DFT results

With r2SCAN, we obtain for interstitial C at the coincidence interface of Si-terminated NiSi2(111) with Si-terminated 3C-SiC(111) (most stable site, one solute atom per 1.13 nm², matched at 9:13 surface cells, rotated by 13.9°, SiC strained by 2.9% and 2.9%) (remark: an idealized interface, with no sites tried inside the SiC) a shortest C-Si distance from the solute of 1.81 Å, a shortest C-Ni distance from the solute of 2.04 Å, a Hirshfeld magnetic moment of the C solute of 0.00 μB and a Voronoi volume of the C solute of 10.1 Å³.